DFT results

With ωB97M-V/SMD//B3LYP-D4 with no outer waters, we obtain for [Mn(H2O)6]²⁺(aq) (octahedral, sextet) a Wiberg bond order between Mn and coordinated water of 0.15.